DFT results

r2SCAN+rVV10 run on Si(111) with a full top-site H termination (one H per top Si atom) after adsorbing 3.5 HF per nm², 1.15 nm² cell (remark: a rebuilt layer, which a real surface needn't reach) finished: number of broken back bonds per cell = 5
r2SCAN+rVV10 run on initially adsorbate-free monoclinic HfO₂(1̄11) after uptake of 3.1 HBr per nm², 1.31 nm² cell (remark: a rebuilt layer, which a real surface needn't reach) finished: number of broken back bonds per cell = 2
r2SCAN+rVV10 run on initially unpassivated aluminum (110) surface with sulfur adsorbed to an areal density of 4.4 atoms/nm², 0.90 nm² cell (remark: a rebuilt layer, which a real surface needn't reach) finished: number of broken back bonds per cell = 8
r2SCAN+rVV10 run on GaN(0001) with 75% of the surface Ga atoms terminated by OH and 25% by H₂O, after replacement of 8.6 OH/nm² with F, 1.05 nm² cell (remark: the polar slab has an unscreened field; the starting surface has a lower form) finished: number of broken back bonds per cell = 0.0
r2SCAN+rVV10 run on Ru(0001) surface with a (2×2) quarter-monolayer oxygen overlayer at hcp sites and 7.9 subsequently adsorbed fluorine atoms per nm², 1.01 nm² cell finished: number of broken back bonds per cell = 0.0
r2SCAN+rVV10 run on initially unpassivated molybdenum (110) surface with fluorine adsorbed to an areal density of 3.6 atoms/nm², 0.84 nm² cell finished: number of broken back bonds per cell = 0.0
r2SCAN+rVV10 run on RuAl(110) slab, initially bare, with O surface coverage of 16.0 atoms per square nanometre, 1.00 nm² cell (remark: a rebuilt layer, which a real surface needn't reach; r2SCAN+rVV10's magnetism here may be an artefact) finished: number of broken back bonds per cell = 69
r2SCAN+rVV10 run on pristine AlN(101̄0) after adsorption of 1.1 HCl/nm², 0.93 nm² cell finished: number of broken back bonds per cell = 0.0
r2SCAN+rVV10 run on initially unpassivated tungsten (110) surface with hydrogen adsorbed to an areal density of 14.2 atoms/nm², 0.85 nm² cell finished: number of broken back bonds per cell = 0.0
r2SCAN+rVV10 run on monolayer MoS2, after adsorbing 8.6 Cl per nm², 1.40 nm² cell (remark: a rebuilt layer, which a real surface needn't reach) finished: number of broken back bonds per cell = 14
r2SCAN+rVV10 run on bromine-modified In₂O₃(111) (bixbyite, bare starting surface, 3.4 substitutions/nm², each replacing one O with 2 Br), 1.78 nm² cell (remark: a rebuilt layer, which a real surface needn't reach) finished: number of broken back bonds per cell = 1
r2SCAN+rVV10 run on InGaZnO₄ (amorphous, initially bare) after HCl adsorption to a surface coverage of 7.7 per square nanometer, 1.16 nm² cell (remark: a rebuilt layer, which a real surface needn't reach; one patch of a glass that a learned potential made) finished: number of broken back bonds per cell = 16
r2SCAN+rVV10 run on initially adsorbate-free monoclinic ZrO₂(1̄11) after uptake of 3.0 HBr per nm², 1.33 nm² cell (remark: a rebuilt layer, which a real surface needn't reach) finished: number of broken back bonds per cell = 2
r2SCAN+rVV10 run on initially unpassivated copper (100) surface with oxygen adsorbed to an areal density of 23.7 atoms/nm², 1.01 nm² cell (remark: a rebuilt layer, which a real surface needn't reach; its electronic state is in doubt; r2SCAN+rVV10's magnetism here may be an artefact) finished: number of broken back bonds per cell = 104
r2SCAN+rVV10 run on chlorine-modified Y₂O₃(111) (bixbyite, bare starting surface, 1.5 substitutions/nm², each replacing one O with 2 Cl), 1.94 nm² cell finished: number of broken back bonds per cell = 0.0
r2SCAN+rVV10 run on initially bare Si0.5Ge0.5(100), with buckled dimers (p(2×2)), after adsorbing 4.9 HF per nm², 1.23 nm² cell (remark: a rebuilt layer, which a real surface needn't reach; one random arrangement of the alloy) finished: number of broken back bonds per cell = 8